First-principles data

| Formula | Case | Method | Remark | Result |
|---|---|---|---|---|
| α-cristobalite SiO2(101) with 4.9 NH2 per nm² | band of the N-H stretch of NH bonded to Hf and Si (one mode per cell) at the reacting site after the step N-H* + Hf(NEtMe)4 → N-Hf(NEtMe)3* + HNEtMe, 1.6 nm² cell | rev-vdW-DF2 | not checked against measurements; one of several forms of this termination; the product may have lower forms | infrared intensity (per cell, field normal to the surface) 1.2 km/mol |
| amorphous Al2O3 with 7.2 OH per nm² | reaction [C6H4N3]* + MoCl5 → Cl* + [C6H4N3]MoCl4 at a full inhibitor layer of benzotriazole (bound by benzotriazole + OH* → C6H4N3* + H2O; 3.6 per nm²), less one molecule per cell,, 1.11 nm² cell, gas at 10 Pa | transition-state theory on rev-vdW-DF2//r²SCAN+rVV10 | not checked against measurements; from a constrained structure, not a true saddle; one patch of a glass that a learned potential made; the slab has a lower form; the true top may be higher; with estimated vibrations | log10 of the net rate per site in s⁻¹, ignoring competing reactions (250 °C) -4.3; log10 of the net rate per site in s⁻¹, ignoring competing reactions (400 °C) -3.8; log10 of the net rate per site in s⁻¹, ignoring competing reactions (550 °C) -3.4 |